H/Ru(0001) (1 ML, fcc hollow), surface Ru atom (bonded to 2 H and 9 Ru; level with the adsorbate-free surface's top heavy atom; one of 3 alike) beside reacted Hf(NEtMe)4 (turned into C12H33HfN4 (with H from the slab, with no bond to the surface)), surface concentration Γ = 0.63 nm⁻² by PBEsol ΔSCF on r²SCAN+rVV10 geometries (remark: its lab check passed, but had no case like this; other products may be lower) → Ru 3d5/2 binding energy (referenced to the Fermi level, calibrated to one measured line) 279.73 eV, Ru 3d5/2 binding energy shift relative to the substrate peak -0.26 eV